{"formula": "kukharenkoite-(La) (Ba2La(CO3)3F)", "xc": "r2SCAN", "number of electrons in occupied 2p states per C atom": 1.4, "occupied C 2p band centre relative to the VBM [eV]": -6.03, "number of electrons in occupied 2p states per O atom": 4.8, "occupied O 2p band centre relative to the VBM [eV]": -3.22, "number of electrons in occupied 2p states per F atom": 5.7, "occupied F 2p band centre relative to the VBM [eV]": -3.35}
{"formula": "ordered AuIn0.5Ga1.5", "sg": "P-4m2, No. 115", "xc": "r2SCAN", "number of electrons in occupied 4s states per Ga atom": 1.3, "normalized first moment of the occupied Ga 4s projected density of states about EF [eV]": -6.14, "number of electrons in occupied 4p states per Ga atom": 2.0, "normalized first moment of the occupied Ga 4p projected density of states about EF [eV]": -3.80}
{"formula": "cesium hydride", "sg": "Cmcm, No. 63", "xc": "r²SCAN+rVV10", "number of electrons in occupied 5p states per Cs atom": 6.0, "occupied Cs 5p band centre relative to the VBM [eV]": -8.47, "number of electrons in occupied 1s states per H atom": 1.6, "occupied H 1s band centre relative to the VBM [eV]": -0.61}
{"formula": "A15 V3Sb", "sg": "Pm-3n, No. 223", "xc": "r2SCAN", "number of electrons in occupied 3d states per V atom": 4.1, "normalized first moment of the occupied V 3d projected density of states about EF [eV]": -1.49, "number of electrons in occupied 5s states per Sb atom": 1.4, "normalized first moment of the occupied Sb 5s projected density of states about EF [eV]": -10.92, "number of electrons in occupied 5p states per Sb atom": 3.7, "normalized first moment of the occupied Sb 5p projected density of states about EF [eV]": -4.49}
{"formula": "ordered Ba0.75Ca0.25Al2", "sg": "R3m, No. 160", "xc": "r2SCAN", "number of electrons in occupied 5p states per Ba atom": 5.9, "normalized first moment of the occupied Ba 5p projected density of states about EF [eV]": -13.52, "number of electrons in occupied 3p states per Al atom": 2.5, "normalized first moment of the occupied Al 3p projected density of states about EF [eV]": -2.43}
{"formula": "NaBaAgSnSe4", "sg": "I-4, No. 82", "xc": "r²SCAN+rVV10", "number of electrons in occupied 5p states per Sn atom": 2.1, "number of electrons in occupied 4p states per Se atom": 4.9, "occupied Se 4p band centre relative to the VBM [eV]": -2.57}
{"formula": "NaCuO", "sg": "I4/mmm, No. 139", "xc": "r2SCAN", "number of electrons in occupied 3d states per Cu atom": 9.6, "occupied Cu 3d band centre relative to the VBM [eV]": -1.71, "number of electrons in occupied 2p states per O atom": 5.2, "occupied O 2p band centre relative to the VBM [eV]": -3.66}
{"formula": "C7H5N3O", "sg": "P2_1/c, No. 14", "xc": "r²SCAN+rVV10", "number of electrons in occupied 2p states per C atom": 2.6, "occupied C 2p band centre relative to the VBM [eV]": -4.90, "number of electrons in occupied 1s states per H atom": 0.6, "occupied H 1s band centre relative to the VBM [eV]": -5.95, "number of electrons in occupied 2p states per O atom": 4.4, "occupied O 2p band centre relative to the VBM [eV]": -4.46}